Simulation summary

Crystal  Case  Functional  Remark  Result
a-InGaZnO4 model prepared by cooling at 3 K/ps  Ga atom (bonded to 5 O; to 4 O without the defect; 2.39 Å from the defect) at interstitial H (charge -1; as a hydroxyl; nearest metals Ga at 2.4 Å, In at 2.5 Å, In at 2.8 Å, In at 3.2 Å and Zn at 3.3 Å)  r2SCAN meta-GGA  such values missed their lab check; a learned potential made the glass; it may ionize in a larger cell; metals trap two of the electrons, and in HSE06 such forms are almost never as stable as charge +1; includes a lasting rearrangement of the glass  ⁷¹Ga C_Q -11.2 MHz; quadrupolar asymmetry parameter ηQ 0.80
non-crystalline Ga2O3  Ga atom (bonded to 6 O at 1.90 to 2.14 Å), defect-free, quenched sample 4  HSE06 on r2SCAN geometries  such values missed their lab check; a learned potential made the glass  ⁷¹Ga C_Q -15.6 MHz